HSE06@PBE gives AlNaCs₂F₆ [Fm3̄m] a computed band gap of 9.24 eV. hybrid DFT (HSE06) gives CuAu-ordered Ga₀.₅Al₀.₅N (+1.12% shear strain between [100] and [001]) a computed band gap of 4.17 eV. hybrid DFT (HSE06) predicts that K₂CsAsO₄ [I4̄2m] (at 2.5 GPa) has a computed band gap of 5.59 eV. DD-r2SCANH predicts that LiNaRb₂Se₂ [P4̄m2] has a computed band gap of 4.22 eV. B3PW91 predicts that Cu₂AgPS₄ [Pmn2₁] (+0.8% biaxial strain in the (001) plane) has a computed band gap of 2.75 eV. HISS predicts that ordered ZnGa₀.₅Al₀.₅ [C2/m] (at 12 GPa) has a computed band gap of 0.00 eV. rev-vdW-DF2 gives MnTaGaC [P-3m1] a computed band gap of 0.00 eV. DFT (PBEsol) predicts that GaIn₂NaI₄ [P2/m] (-0.75% uniaxial strain along [001]) has a computed band gap of 1.03 eV.